Compound & System & Theory & Remark & Depth z of the projectile 26 fs into the simulation [Å] & Depth z of the projectile 30.2 fs into the simulation [Å] & Depth z of the projectile 51.2 fs into the simulation [Å] & Depth z of the projectile 61.8 fs into the simulation [Å] & Depth z of the projectile 69.6 fs into the simulation [Å] & Depth z of the projectile 88.8 fs into the simulation [Å] \\
\hline
bare Si(100), with buckled dimers (p(2×2)) & one impact of a neutral 50 eV Ar atom, incident at 75° from the normal, on a line that passes 0.90 Å from Si at the top and 1.96 Å from Si 0.7 Å below the top, slab at 0 K, depths below the host's highest atom, negative above it & r2SCAN molecular dynamics & one trajectory, not a mean & -2.25 & -2.11 & -1.44 & -1.25 & -1.40 & -2.05 \\